First-principles data

| Crystal | Space group | System | Functional | Remark | ¹⁷⁷Hf Fermi contact hyperfine interaction [MHz] | Axial part (A∥ − A_iso)/2 of the ¹⁷⁷Hf hyperfine tensor [MHz] |
|---|---|---|---|---|---|---|
| monoclinic HfO2 | P21/c | (N_O + Al_Hf) complex, charge +1, spin 1/2, on the O site with 3 Hf at a mean 2.08 Å, about C1 symmetry, nucleus: Hf with 7 O at 2.03 to 2.27 Å, 4.38 Å from the atom with the most spin | DD-PBE0 on HSE06 geometries | this charge is never the stable one; the isotropic part lacks core polarization | 3.94 | 0.40 |